First-principles data

Sn2GeS3Se3 [P31m] / PBE+D3(BJ) (remark: doubtful) / static dielectric constant: 20.0
Ti2NbMoSi8 [C222] / PET-OMat-S (machine-learned potential) / mean atomic volume: 14.1 Å3/atom
InF3 [R-3c], Pb substituting for In, 1 in 8 / r²SCAN / net spin magnetic moment per cell: 1 μ_B / largest local spin magnetic moment μ_spin: 0.351 μ_B
Sn2SiGeC4 [P-4m2], tin-site indium (In_Sn), 1 in 8 / revPBE (remark: doubtful) / net spin magnetic moment per cell: 0.147 μ_B / largest local spin magnetic moment μ_spin: 0.026 μ_B
TiS3 [P21/m], P substituting for S (site 2 of 3), 1 in 24 / r2SCAN+D3(BJ) / unit-cell parameter a: 4.971 Å / lattice parameter b: 3.373 Å / c-axis length: 8.827 Å / average of the 4 shortest interatomic distances from the doping site: 2.576 Å / relative change in mean atomic volume: -0.314 %
beta-MoSi2 [P6222], (0001) surface, 13.1 Å film / HSE / E_vac − EF: 4.09 eV [measured: MoSi2 (I4/mmm): work function = 4.73 eV]
NiFe, (110) film, about 9 Å thick ({100} on the underlying cubic axes), with Ru for the outermost Fe / DFT-LDA / theoretical band gap: 0.00 eV
NbWMo2S8 [P1], P substituting for S (site 6 of 8), 1 in 16 / r²SCAN / density of states within about 0.4 eV of the Fermi energy: 0.275 states/eV per atom
W2MoGeSi5 [Cm], (010) surface, 4.6 Å film / GGA-PBEsol / E_vac − EF: 4.57 eV
L1₂-ordered AgPd3 / GGA-PBEsol / density of states within about 0.4 eV of the Fermi energy: 0.959 states/eV per atom / isotropic shear modulus μ (Hill approximation): 56.11 GPa / Young's modulus E in the Hill approximation: 152.5 GPa / ν (Hill average): 0.359 / longitudinal wave velocity of the polycrystalline aggregate: 4.643 km/s / polycrystalline shear wave velocity: 2.178 km/s
Hf2ZrSnO8 [Pmmm], hafnium-site lanthanum (La_Hf) (site 1 of 2), 1 in 4 / PET-OMat-S (machine-learned potential) / ΔE_sub: 3.73 eV
Hf2TiSnS8 [Cm], sheet, 2 layers / r²SCAN / electron effective mass: 0.38 m₀
In4Ga2Al2Sb3As5 [Amm2] / MACE-MPA-0 (machine-learned potential) / mean atomic volume: 28.8 Å3/atom
LaRh3B2 [P6/mmm], neutral missing lanthanum atom (v_La), 36-atom cell, from the pure elements / r²SCAN (remark: doubtful) / energy of formation: 2.65 eV
CrMoCN [Pmm2], neutral oxygen interstitial (O_i), 32-atom cell / GGA-PBE (remark: doubtful) / net spin magnetic moment per cell: 0.762 μ_B
HfZrN2 [P4/mmm], neutral Zr vacancy, 32-atom cell, from the pure elements / GGA-PBE / energy of formation: 2.55 eV
IrMn [P4/mmm], (110) surface, 3.7 Å film / DFT-LDA (remark: doubtful) / largest local spin magnetic moment μ_spin: 2.967 μ_B
alpha-Ge3N4, neutral missing nitrogen atom (v_N) (site 2 of 4), 28-atom cell / r²SCAN / net spin magnetic moment per cell: 0.999 μ_B / largest local spin magnetic moment μ_spin: 0.137 μ_B
Mg3Sn, (0001)-cut slab, about 10 Å thick, with Zn for the outermost Mg / DFT-LDA / E_vac − EF: 4.53 eV
CoSO [P3m1], atomically thin sheet, 2 layers / PBE+D3(BJ) / net spin moment: 0.03 μ_B/atom
Sb2SeTe2 [R3m], atomically thin sheet, 2 layers / PBE+D3(BJ) / average nearest-neighbor distance: 2.951 Å / thickness d from the bottommost to the topmost atom: 17.04 Å / mean layer spacing: 9.785 Å
RbZnBr3 [P63/mmc], (10-10) surface, 12.7 Å film / PET-MAD-S 1.6 (machine-learned potential) / surface energy: 0.12 J/m2
LaYAl2O6 [P4/mmm] / GGA-PBE / alloy formation enthalpy from the Pm-3m parent compounds LaAlO3 and YAlO3: 4.202 meV atom⁻¹
clinopyroxene MgGeO3, (001) surface, 10.3 Å film / r²SCAN / electron affinity: 4.37 eV
SrHfBi2Sb4 [P4/mmm] / GGA-PBEsol (remark: doubtful: the cell and its end members may not have kept one structure) / alloy formation enthalpy from the P4/mmm parent compounds SrHfBi6 and SrHfSb6: -19.27 meV atom⁻¹
WRu3 [P63/mmc] / GGA-PBEsol / E_f: -0.06 eV/atom
SnGeSeTe [R3m] / r2SCAN+rVV10 (remark: doubtful: the gap is so narrow that the bands may be inverted) / electron effective mass: 0.19 m₀
TiVGe2Si2 [C2], (100) surface, 6.2 Å film / GGA-PBEsol / average nearest-neighbor distance: 2.509 Å / film thickness measured between the outermost atomic centers: 4.519 Å / min. internuclear distance: 2.408 Å
TlInS2-II [R-3m], neutral antisite indium on the thallium sublattice (In_Tl), 28-atom cell, from the pure elements / PET-OMAD-S (machine-learned potential) / energy of formation: 0.29 eV
NaLi2PS4 [I-4], Se substituting for S, 1 in 16 / HSE06@PBE / theoretical maximum gap around the Fermi energy: 3.314 eV / theoretical HOMO-LUMO gap: 3.314 eV
W2MoSi6 [Immm], (001) surface, 9.7 Å film / GGA-PBE / E_vac − EF: 4.89 eV
3R-WS2 [R3m] / DFT-LDA (remark: doubtful: it includes the strain energy of another functional's geometry) / E_f: -1.03 eV/atom [measured: WS2 (P63/mmc): formation enthalpy = -0.896 eV/atom (298 K)]